According to GGA-PBEsol, a substitutional Co impurity at the Mn site in a sheet of MnCa2I6 (1 in 4) has an IP of 5.86 eV.
At the r2SCAN+rVV10+SOC level, neutral antisite Te on the S sublattice in Pb6S2Se3Te (P-3m1) (48-atom cell, from the pure elements) (remark: doubtful: it includes the strain energy of another functional's geometry) shows a formation energy of 0.53 eV.
At the r²SCAN level, MnV2Ti (Immm) shows a calculated bandgap of 0.00 eV.
According to GGA-PBEsol, Pd2PtFe (P4/mmm) has a N(E) within ~0.4 eV of EF of 1.039 states/eV per atom, a spin polarization around the Fermi energy of -43.28 % and a largest local magnetic moment (spin contribution) of 3.306 Bohr magnetons.
At the PBEsol+DMFT level, C15 Co2Y shows a maximum long-time d-shell magnetic moment in the paramagnetic phase of 0.397 Bohr magnetons and a max. d-shell μ_inst of 1.507 Bohr magnetons.
According to HSEsol, In3Au3Sb (R-3) has a N(E) within ~0.4 eV of EF of 0.336 states/eV per atom.
At the r2SCAN+rVV10 level, Cu2Pd9Co (P4/mmm) (remark: not the ground state) shows a N(E) within ~0.4 eV of EF of 0.902 states/eV per atom, a spin polarization around the Fermi energy of -19.94 % and a largest local magnetic moment (spin contribution) of 2.350 Bohr magnetons.
According to LDA, a substitutional Sn impurity at the In site (next to 2 As and 2 P) in Ga3In3PAs5 (Pm) (1 in 6) (remark: doubtful: it includes the strain energy of another functional's geometry) has a substitution energy of 0.96 eV.
At the HSE level, La2O3 (R-3c) shows a calculated direct band gap of 5.519 eV. Measurements on La2O3 (C-form, Ia-3) find an optical gap of 5.6 eV (film, onset of strong absorption, UV absorption edge).
According to HSE, a substitutional S impurity at the O site (site 5 of 5) in NaTePO5 (P-1) (1 in 20) (remark: doubtful) has a substitution energy of 3.51 eV.
At the rVV10 level, a sheet of MoNCl3 (P-1) (2 layers) shows a cleavage energy Ecl of 0.22 J m⁻².
According to LDA, the InRuZrSc(110) surface (P4mm) (4.5 Å film) (remark: doubtful: it includes the strain energy of another functional's geometry) has a surface formation energy of 1.60 J m⁻².
At the r²SCAN level, a substitutional Mg impurity at the Ga site in TlSe-type In0.5Ga0.5Te (I4/mcm) (1 in 8) shows a unit-cell parameter a of 8.411 Å, a length of lattice vector c of 6.877 Å, a doped-site bond distance d_avg, averaged over the 4 nearest neighbours of 2.795 Å and a volume change per atom of -1.780 %.
At the GGA-PBEsol level, MgCa4S5 (Immm) shows a bulk modulus B0 of 64 GPa.
According to HSE06+D3(BJ), Ge substituting for O (2-fold site) in CuSiO3 (Pmma) (1 in 24) (remark: not the ground state; doubtful: it includes the strain energy of another functional's geometry) has a substitution energy of 7.88 eV.
At the r²SCAN level, neutral antisite As on the Cl sublattice in Ca3AsClBr2 (P4/mmm) (28-atom cell) (remark: doubtful: two programs disagree under PBEsol) shows a largest local magnetic moment (spin contribution) of 0.948 Bohr magnetons.